First-principles data

When Rh₉SnTi₂ [P4/mmm] is calculated with r²SCAN, the electrons per atom (filled shells, Sn 5p) is 2.5 and the band centre from the Fermi level (filled shells, Sn 5p) is -4.39 eV.